First-principles data

With r2SCAN, we obtain for AuAlO2 in R-3m an electrons per atom (filled shells, Au 5d) of 9.6, a band centre from the valence band top (filled shells, Au 5d) of -3.71 eV, an electrons per atom (filled shells, Al 3p) of 0.7, a band centre from the valence band top (filled shells, Al 3p) of -6.25 eV, an electrons per atom (filled shells, O 2p) of 5.1 and a band centre from the valence band top (filled shells, O 2p) of -5.37 eV.

Calculations on Li5IrO6 in C2/m with r2SCAN yield an electrons per atom (filled shells, Ir 5d) of 5.9, a band centre from the Fermi level (filled shells, Ir 5d) of -5.83 eV, an electrons per atom (filled shells, O 2p) of 5.0 and a band centre from the Fermi level (filled shells, O 2p) of -2.81 eV.

Calculations on FeNiRuAl in F-43m with r2SCAN yield an electrons per atom (filled shells, Fe 3d) of 6.5, a band centre from the Fermi level (filled shells, Fe 3d) of -3.84 eV, an electrons per atom (filled shells, Ni 3d) of 8.8, a band centre from the Fermi level (filled shells, Ni 3d) of -2.74 eV, an electrons per atom (filled shells, Ru 4d) of 7.7 and a band centre from the Fermi level (filled shells, Ru 4d) of -2.99 eV.

Calculations on ScHfFeRh in P4mm with r2SCAN yield an electrons per atom (filled shells, Sc 3d) of 1.8, a band centre from the Fermi level (filled shells, Sc 3d) of -2.11 eV, an electrons per atom (filled shells, Hf 5d) of 3.0, a band centre from the Fermi level (filled shells, Hf 5d) of -2.67 eV, an electrons per atom (filled shells, Fe 3d) of 7.0 and a band centre from the Fermi level (filled shells, Fe 3d) of -1.48 eV.

With r2SCAN+rVV10, we obtain for CoNb4Te4 in Pbam an electrons per atom (filled shells, Co 3d) of 7.6, a band centre from the Fermi level (filled shells, Co 3d) of -2.77 eV, an electrons per atom (filled shells, Nb 4d) of 4.3, a band centre from the Fermi level (filled shells, Nb 4d) of -2.41 eV, an electrons per atom (filled shells, Te 5s) of 1.8 and a band centre from the Fermi level (filled shells, Te 5s) of -11.29 eV.

Calculations on Ca4ZrN4 in P-1 with r2SCAN yield an electrons per atom (filled shells, Zr 4d) of 2.6, a band centre from the valence band top (filled shells, Zr 4d) of -1.82 eV, an electrons per atom (filled shells, N 2p) of 4.6 and a band centre from the valence band top (filled shells, N 2p) of -1.15 eV.

Calculations on Ti6IrGa5 in Immm with r2SCAN yield an electrons per atom (filled shells, Ti 3d) of 2.9, a band centre from the Fermi level (filled shells, Ti 3d) of -1.69 eV, an electrons per atom (filled shells, Ir 5d) of 7.9, a band centre from the Fermi level (filled shells, Ir 5d) of -3.45 eV, an electrons per atom (filled shells, Ga 4s) of 1.1 and a band centre from the Fermi level (filled shells, Ga 4s) of -7.11 eV.

With r2SCAN, we obtain for Au6Bi5 in Cmmm an electrons per atom (filled shells, Au 5d) of 9.7, a band centre from the Fermi level (filled shells, Au 5d) of -4.62 eV, an electrons per atom (filled shells, Bi 6s) of 2.0, a band centre from the Fermi level (filled shells, Bi 6s) of -11.02 eV, an electrons per atom (filled shells, Bi 6p) of 3.2 and a band centre from the Fermi level (filled shells, Bi 6p) of -3.31 eV.

Calculations on Ba3Sr2In2 in R-3m with r2SCAN yield an electrons per atom (filled shells, Ba 5p) of 6.0, a band centre from the Fermi level (filled shells, Ba 5p) of -14.45 eV, an electrons per atom (filled shells, In 5s) of 1.6, a band centre from the Fermi level (filled shells, In 5s) of -4.79 eV, an electrons per atom (filled shells, In 5p) of 3.7 and a band centre from the Fermi level (filled shells, In 5p) of -0.70 eV.

Calculations on Ti10Sn6Sb in P-31m with r2SCAN yield an electrons per atom (filled shells, Ti 3d) of 3.0, a band centre from the Fermi level (filled shells, Ti 3d) of -1.37 eV, an electrons per atom (filled shells, Sn 5s) of 1.4, a band centre from the Fermi level (filled shells, Sn 5s) of -7.94 eV, an electrons per atom (filled shells, Sn 5p) of 3.1 and a band centre from the Fermi level (filled shells, Sn 5p) of -2.89 eV.

Calculations on Li4CrNbO6 in C2 with r2SCAN+U yield an electrons per atom (filled shells, Cr 3d) of 4.1, a band centre from the valence band top (filled shells, Cr 3d) of -2.06 eV, an electrons per atom (filled shells, Nb 4d) of 2.6, a band centre from the valence band top (filled shells, Nb 4d) of -4.67 eV, an electrons per atom (filled shells, O 2p) of 5.1 and a band centre from the valence band top (filled shells, O 2p) of -3.07 eV.

With r2SCAN, we obtain for Lu2GeO5 in C2/c an electrons per atom (filled shells, Lu 5d) of 1.1, a band centre from the valence band top (filled shells, Lu 5d) of -2.59 eV, an electrons per atom (filled shells, Lu 4f) of 14, a band centre from the valence band top (filled shells, Lu 4f) of -1.64 eV, an electrons per atom (filled shells, Ge 4s) of 0.5 and a band centre from the valence band top (filled shells, Ge 4s) of -6.83 eV.

Calculations on CsRbKSb in P-3m1 with r2SCAN+rVV10 yield an electrons per atom (filled shells, Sb 5s) of 1.8, a band centre from the valence band top (filled shells, Sb 5s) of -7.20 eV, an electrons per atom (filled shells, Sb 5p) of 4.8 and a band centre from the valence band top (filled shells, Sb 5p) of -0.35 eV.

With r2SCAN+rVV10, we obtain for KScIn2Cl6 in R-3 an electrons per atom (filled shells, Cl 3p) of 5.5 and a band centre from the valence band top (filled shells, Cl 3p) of -2.44 eV.

With r2SCAN, we obtain for Rb8ZrMo6O24 in C2/m an electrons per atom (filled shells, O 2p) of 4.8 and a band centre from the valence band top (filled shells, O 2p) of -1.56 eV.

Calculations on C14H14BrNO2 in Cc with r2SCAN+rVV10 yield an electrons per atom (filled shells, C 2p) of 2.8, a band centre from the valence band top (filled shells, C 2p) of -4.28 eV, an electrons per atom (filled shells, H 1s) of 0.7, a band centre from the valence band top (filled shells, H 1s) of -5.01 eV, an electrons per atom (filled shells, O 2p) of 4.6 and a band centre from the valence band top (filled shells, O 2p) of -2.85 eV.

With r2SCAN, we obtain for RbCuCdO2 in P2/c an electrons per atom (filled shells, O 2p) of 5.2 and a band centre from the valence band top (filled shells, O 2p) of -2.73 eV.

Calculations on MgRh4Zn2Al in P4/mmm with r2SCAN yield an electrons per atom (filled shells, Rh 4d) of 8.7, a band centre from the Fermi level (filled shells, Rh 4d) of -2.09 eV, an electrons per atom (filled shells, Zn 3d) of 10, a band centre from the Fermi level (filled shells, Zn 3d) of -6.74 eV, an electrons per atom (filled shells, Al 3p) of 2.3 and a band centre from the Fermi level (filled shells, Al 3p) of -3.69 eV.

Calculations on MnVO4·H2O in C2/c with r2SCAN+U yield an electrons per atom (filled shells, H 1s) of 0.3 and a band centre from the valence band top (filled shells, H 1s) of -7.26 eV.

With r2SCAN, we obtain for Hf2InAl in P4/mmm an electrons per atom (filled shells, Hf 5d) of 3.2, a band centre from the Fermi level (filled shells, Hf 5d) of -1.83 eV, an electrons per atom (filled shells, In 5s) of 1.0, a band centre from the Fermi level (filled shells, In 5s) of -6.30 eV, an electrons per atom (filled shells, In 5p) of 2.3 and a band centre from the Fermi level (filled shells, In 5p) of -3.13 eV.

Calculations on NbFeOsAl in F-43m with r2SCAN yield an electrons per atom (filled shells, Al 3p) of 2.3 and a band centre from the valence band top (filled shells, Al 3p) of -3.76 eV.

Calculations on YFe4Ge2 in P42/mnm with r2SCAN yield an electrons per atom (filled shells, Ge 4p) of 3.3 and a band centre from the Fermi level (filled shells, Ge 4p) of -3.50 eV.

Calculations on La2Rh4ZnSb3 in P-4m2 with r2SCAN yield an electrons per atom (filled shells, Zn 3d) of 10, a band centre from the Fermi level (filled shells, Zn 3d) of -7.36 eV, an electrons per atom (filled shells, Sb 5s) of 1.5, a band centre from the Fermi level (filled shells, Sb 5s) of -10.27 eV, an electrons per atom (filled shells, Sb 5p) of 3.4 and a band centre from the Fermi level (filled shells, Sb 5p) of -3.78 eV.

With r2SCAN, we obtain for RbMo6Se7 in R-3 an electrons per atom (filled shells, Rb 4p) of 6.0, a band centre from the Fermi level (filled shells, Rb 4p) of -11.53 eV, an electrons per atom (filled shells, Mo 4d) of 5.2, a band centre from the Fermi level (filled shells, Mo 4d) of -2.50 eV, an electrons per atom (filled shells, Se 4p) of 4.5 and a band centre from the Fermi level (filled shells, Se 4p) of -3.23 eV.